[r²SCAN] YIrPtGe2 (P4/nmm, No. 129): principal component of the electric field gradient at the platinum site = -4.61 ×10²¹ V/m², η of the EFG at Pt = 0.00
[HSE06 with spin–orbit coupling] GeSbS (Pnna, No. 52): intrinsic electrical conductivity divided by the relaxation time at 900 K = 5.7e-05 ×10¹⁸ per Ω m s
[r²SCAN] WN/AlGaN2(000-1) interface: interface energy = -0.79 J/m²
[r²SCAN] CaIr4Ge2 (P42/mnm, No. 136): magnitude of C_Q(Ir) = 273 MHz, highest Ir NQR frequency = 137 MHz
[r2SCAN+rVV10] KMnThSe4 (P21/m, No. 11): 3p orbital population per K atom (occupied states) = 6.0, occupied K 3p band center relative to the valence band maximum = -13.54 eV, 3d orbital population per Mn atom (occupied states) = 5.4, occupied Mn 3d band center relative to the valence band maximum = -2.84 eV, 6d orbital population per Th atom (occupied states) = 2.3, 5f orbital population per Th atom (occupied states) = 0.6
[r²SCAN] KCr5O8 (C2/m, No. 12): Néel point = 149 K, T_MFA = 330 K, Weiss temperature = -304 K, magnon bandwidth = 65 meV, maximum magnon propagation speed = 11 km/s, min. magnon speed = 6.1 km/s
[r²SCAN] Li2AgNpSe4 (P2/m, No. 10): principal component of the electric field gradient at the silver site = 1.64 ×10²¹ V/m², η of the EFG at Ag = 0.40
[r2SCAN with spin–orbit coupling] Ta2CrPt9 (P4/mmm, No. 123): tantalum orbital moment m_orb for S ∥ c = -0.020 μB, chromium orbital moment m_orb for S ∥ c = 0.066 μB, local orbital moment on Ta for spin quantisation along the a axis = -0.022 μB, local orbital moment on Cr for spin quantisation along the a axis = 0.043 μB
[r2SCAN with HSE06 band edges] Bi3(TeO6)(BO3) (P63, No. 173), Co substituting for Te, in the growth that favours it most (remark: further charges may be stable): formation energy at the VBM for charge state +3 = 1.52 eV, formation energy at the VBM for charge state +2 = 1.75 eV, formation energy at the VBM for charge state +1 = 2.30 eV, formation energy at the VBM for charge state 0 = 3.17 eV, formation energy at the VBM for charge state -1 = 4.00 eV, formation energy at the VBM for charge state -2 = 5.31 eV
[r²SCAN] CaIrN (P42/mmc, No. 131): magnitude of C_Q(Ir) = 1134 MHz, highest Ir NQR frequency = 568 MHz
[r2SCAN with spin–orbit coupling] NiPd (R-3m, No. 166): MCA constant = 0.025 MJ/m³, magnetocrystalline anisotropy (MCA) = 0.0041 meV per magnetic atom
[r2SCAN with HSE06 band edges] Ba2MgMoO6 (Fm-3m), La on Ba's site, in the growth that favours it most (remark: further charges may be stable): ΔH_f (E_F = E_VBM + E_g/2) = -1.14 eV